rSCAN run on Ga2HgS2Se2 (#1) finished: hole mass (harmonic mean over directions) = 0.397 m_e
DFT (PBEsol) run on Ga2Sr3As4 (#15) finished: hole mass (harmonic mean over directions) = 0.200 m_e
DFT (r2SCAN) run on GaInCdGeN4 (#82), uniaxially strained by -3% along [100] finished: hole mass (harmonic mean over directions) = 0.310 m_e, energy relative to the unstrained cell = 4.947 meV/atom, uniaxial stress, positive in tension = -3.731 GPa
DFT (r2SCAN) run on lithium aluminum diselenide (LiAlSe2) (#122), uniaxially strained by -1.6% along [100] finished: hole mass (harmonic mean over directions) = 0.614 m_e, energy relative to the unstrained cell = 0.514 meV/atom, uniaxial stress, positive in tension = -0.492 GPa
DFT (r2SCAN) run on Ga2Al5P6As (#160) finished: hole mass (harmonic mean over directions) = 0.397 m_e
vdW-DF-cx run on IrNaS2 (#164) finished: hole mass (harmonic mean over directions) = 0.922 m_e, shear modulus (Hill average) = 41.06 GPa, Young's modulus (Hill average) = 104.8 GPa, elastic constant C11 = 174.5 GPa, elastic constant C12 = 65.33 GPa
DFT (r2SCAN) run on PbCd2S3 (#164), fixed Mg2PbS3 cell finished: hole mass (harmonic mean over directions) = 0.489 m_e
rVV10 run on C8H6N2O2S4 (#2) finished: hole mass (harmonic mean over directions) = 0.744 m_e